Computed values

Calculations on Ge on Te's site in Ge(TeO3)2 (P21/c) with DFT-HSE06 (remark: further charges may be stable) yield an ε(0/-) − Ev of 3.19 eV, an Ec − ε(0/-) of 2.19 eV, an ε(-/2-) − Ev of 4.06 eV and an Ec − ε(-/2-) of 1.32 eV.
With DD-RSH-CAM, we obtain for a Ge_Zn center in chalcopyrite GeP2Zn (I-42d) an ε(2+/+) − Ev of 1.20 eV, an Ec − ε(2+/+) of 0.70 eV, an ε(+/0) − Ev of 1.45 eV and an Ec − ε(+/0) of 0.45 eV.
With DD-RSH-CAM, we obtain for a V_S center in BaS4SnZn (Fdd2) (site 16b at 0.13 0.46 0.88) (remark: further charges may be stable) an ε(2+/+) − Ev of 1.48 eV, an Ec − ε(2+/+) of 2.69 eV, an ε(+/0) − Ev of 1.48 eV and an Ec − ε(+/0) of 2.69 eV.
With r2SCAN with HSE06 band edges, we obtain for O vacancy in Bi2WO6 (Aea2) (site 8b at 0.23 0.25 0.71) (remark: further charges may be stable; By its imaginary polar vibration the perfect crystal would distort at 0 K, and these numbers are for the undistorted form) an ε(2+/0) − Ev of 2.73 eV and an Ec − ε(2+/0) of 0.57 eV.